DFT results

[r2SCAN+rVV10] otherwise H-covered Ge(001)-2×1, with its top layer of Si, band of the Si-Cl stretch of Cl bonded to Si (one mode per cell) at the reacting site before the step Cl* + H* → HCl(g) (with both atoms from the first of two neighbouring top atoms that aren't dimerised (SiH-Cl and SiH-H); each site atom also has an outer H), cell area 2.6 nm²: harmonic frequency = 528 1/cm, harmonic frequency with H replaced by D = 518 1/cm
[r2SCAN meta-GGA] Cu (Fm-3m), Li migration by the vacancy mechanism, on Cu's site, paired with a vacancy of Cu (remark: not checked against measurements): activation energy for migration in three dimensions = 0.77 eV, highest transition-state energy among the impurity hops, referenced to the ground-state impurity–vacancy complex = 0.30 eV, solute–vacancy binding enthalpy at 0 K (positive when the pair is bound) = 0.04 eV